Calculations on cubic Al12Mn in Im-3, cubic (uniaxial strain ∥ [111]: +0.75%) with r2SCAN yield a density of states within about 0.4 eV of the Fermi level of 0.269 states/eV per atom, an energy relative to the unstrained cell of 0.526 meV/atom and a uniaxial stress, positive in tension of 1.404 GPa.

Calculations on Pt2Ni3Al5 in C2/m (+3% biaxial strain in the (001) plane) with r2SCAN yield a volume of 13 Å³ per atom.

With r2SCAN, we obtain for Rb2PdPtO4 in P1 an energy of formation of -1.0 eV per atom.

With N12, we obtain for CaGaAlSe3Te in P1 an energy of formation of -0.9 eV per atom.